Computed values

| crystal | symmetry | system | theory | remark | result |
|---|---|---|---|---|---|
| CdSnTe2 | P4mm | - | rev-vdW-DF2 | - | DOS within ~0.2 eV of EF 0.396 states/eV per atom |
| CoIn3Cu2 | P4mm | at 1.5 GPa | DFT-LDA | - | DOS within ~0.2 eV of EF 0.656 states/eV per atom; largest on-site spin moment 0.043 Bohr magnetons |
| La3Ag3Si2Ge | P-6 | +1% biaxial strain in the (0001) plane, other dimensions held | DFT (PBE) | doubtful | DOS within ~0.2 eV of EF 0.160 states/eV per atom |
| VGeSi | Fdd2 | +1.5% uniaxial strain along [100], other dimensions held | LDA (VWN) | - | DOS within ~0.2 eV of EF 0.644 states/eV per atom |